First-principles data

When an O atom (bonded to 1 In, 2 Ga and 1 Zn; to 1 In and 2 Ga without the defect; 3.03 Å from the defect) at an O vacancy (charge 0; the missing O was bonded to 1 In and 2 Ga; nearest metals Ga at 1.4 Å, Ga at 1.5 Å, In at 2.3 Å, In at 3.3 Å and In at 3.7 Å) in a-InGaZnO4 (cooling rate 270 K/ps) is calculated with DFT-r2SCAN (remark: such values missed their lab check; a learned potential made the glass; includes a lasting rearrangement of the glass), the ¹⁷O quadrupole coupling constant (C_Q) is 3.14 MHz and the η (EFG) is 0.87.